First-principles data

According to PBEsol ΔSCF on r2SCAN+rVV10 geometries, a surface Ti atom (bonded to 5 O, and to N of the adsorbate; 0.7 Å below the adsorbate-free surface's top heavy atom; one of 2 alike) beside intact adsorbed SiH(NMe2)3 on bare anatase-phase TiO$_2$ (101) substrate (areal coverage of 0.86 per square nanometer) (remark: its lab check passed, but had no case like this; its calibration, in a metal, may not carry over; at best metastable, as a reacted form is lower; less sure, as electrons probably drifted into a level that the hole pulls down; less sure for a transition metal in a compound) has an E$_B$(Ti 2p3/2) (adsorbate-free surface E$_{vac}$ = 0, calibrated to one experimental line) of 462.88 eV.
According to rev-vdW-DF2, CH$_2$CHCH$_2$_ads on iridium (100) (remark: this method missed its lab check) has a ΔE$_{form}$ (ref. CH$_4$(g) and H$_2$(g)) of 1.23 eV.
According to PBEsol at r2SCAN's lattice, As on B's site next to C on As's site in cubic BAs in F-43m (charge -1, C3v symmetry, local vibrational mode: the 3rd highest of 4, in a phonon gap) (remark: its lab check passed, but had no case like this; the cell may be too small; may depend on the cell's size and k-points) has a vibrational frequency in the harmonic approximation of 421 cm⁻¹.
At the r²SCAN level, a pair made of a substitutional nitrogen impurity at the oxygen site and a substitutional phosphorus impurity at the silicon site in HfSiO$_4$ in I4$_1$/amd (charge -2, atom: Hf with 7 O at 2.03 to 2.45 Å and 1 N at 2.14 Å, 2.1 Å from the defect) shows a Hf Bader charge q (ground state) of 2.69 e and a shift in the QTAIM atomic charge of Hf from its value in the defect-free crystal of -0.05 e.
According to PBEsol on r2SCAN geometries, Mn on C's site in ZrC in Fm-3m (rich limits set by the pure elements or spontaneous vacancies, ignoring other compounds) (remark: not checked against measurements) has a heat of solution of bulk manganese at the Zr-rich limit of 4.97 eV and a heat of solution of bulk manganese at the C-rich limit of 5.94 eV.
According to HSE06 on r2SCAN+rVV10 geometries, a free-standing (001) slab of polar orthorhombic (Pca21) HfO$_2$ with 6 cation layers (polar axis [001], (1×2) surface cell of 52 Å² with 1 × (F⁻ adsorbed on the P+ surface, F substituted for O on the P− surface)) (remark: not checked against measurements; the k-mesh can miss a band edge) has an E$_{ea}$ relative to the bulk conduction-band edge (negatively polarised face) of 2.55 eV.
According to transition-state theory on r2SCAN+rVV10, the etch step CHF3(g) → CHF2 (on 1 O) + F (on 1 Ga), with the surface's O-Ga parted (CHF3 breaking its C-F bond) on bare a-InGaZnO$_4$ (cell area 1.16 nm²) (remark: not checked against measurements; a lower path may exist; one patch of a glass that a learned potential made) has a log10 of the gas-surface reaction rate per open site in s⁻¹ at 1 Torr and 250 °C, gas phase as the initial state of -9.1, a log10 of the gas-surface reaction rate per open site in s⁻¹ at 1 Torr and 600 °C, gas phase as the initial state of -4.3, a log10 k$_{ads}$→TS (s⁻¹) at 25 °C, adsorbed state as reactant of -18.9, a log10 k$_{ads}$→TS (s⁻¹) at 250 °C, adsorbed state as reactant of -5.2 and a log10 k$_{ads}$→TS (s⁻¹) at 600 °C, adsorbed state as reactant of 2.1.
According to HSE, a substitutional copper impurity at the aluminum site in AlAs (lowest-energy structure taken separately for each charge) (remark: not checked against measurements) has a ΔE$_f$ (q = -2, E$_F$ = E$_{VBM}$) at a hydrostatic volume change ΔV/V$_0$ = -1.5% of -10 meV, a ΔE$_f$ (q = -2, E$_F$ = E$_{VBM}$) at a hydrostatic volume change ΔV/V$_0$ = +1.5% of 6 meV, a change in defect formation energy at -2% biaxial strain in the (001) plane, most favorable orientation, charge state -2, Fermi level at the VBM of -172 meV, a change in defect formation energy at +2% biaxial strain in the (001) plane, most favorable orientation, charge state -2, Fermi level at the VBM of -253 meV, a change in defect formation energy at -1% strain under uniaxial stress along [110] for charge state -2, most favorable orientation, Fermi level at the VBM of -128 meV and a change in defect formation energy at +1% strain under uniaxial stress along [110] for charge state -2, most favorable orientation, Fermi level at the VBM of -61 meV.
According to HSE, a pair made of a substitutional hafnium impurity at the aluminum site and a substitutional zirconium impurity at the aluminum site in corundum (Al$_2$O$_3$) (charge -1, spin 1/2, about C1 symmetry, nucleus: Al with 6 O at 1.74 to 2.06 Å, 3.33 Å from the atom with the most spin, mean of 2 alike) (remark: the isotropic part lacks core polarization) has a smallest-magnitude principal value of the ²⁷Al hyperfine tensor of 17.6 MHz, a principal ²⁷Al hyperfine coupling of second-largest magnitude of 17.7 MHz and a largest-magnitude principal component of A(²⁷Al) of 21.0 MHz.
At the RPBE//rev-vdW-DF2 level, the reaction Rh(C2H4)2(Cp)* → Rh(cyclo[CCHCHCHCH])(C2H4)2* + H* on Rh(211) precovered with 11.2 H per nm² (A = 1.78 nm²) shows an E$_{TS}$ relative to the gas-phase reactant of 1.58 eV.
According to LAK on r2SCAN geometries, an In atom (bonded to 6 O; to 5 O without the defect; 3.38 Å from the defect) at an O vacancy holding two H (charge +2; as one H on metal and a hydroxyl; the missing O was bonded to 1 In and 2 Zn; nearest metals Zn at 1.7 Å, In at 2.1 Å, Zn at 2.5 Å, In at 3.4 Å and In at 3.5 Å) in amorphous In-Zn oxide (In:Zn = 2:1) (remark: such values missed their lab check, which had only other elements; a learned potential made the glass) has a ¹¹⁵In quadrupolar coupling constant C_Q of -284 MHz.
At the HSE level, a pair made of a substitutional nitrogen impurity at the oxygen site and a substitutional sulfur impurity at the oxygen site in ZnO (charge +2, spin 1/2, about C1 symmetry, nucleus: Zn with 3 O at 1.95 to 1.97 Å and 1 N at 2.05 Å, 2.05 Å from the atom with the most spin) (remark: the isotropic part lacks core polarization) shows a ⁶⁷Zn Fermi contact parameter a of -9.84 MHz and a b(⁶⁷Zn) (hyperfine convention A∥ = a + 2b) of 1.12 MHz.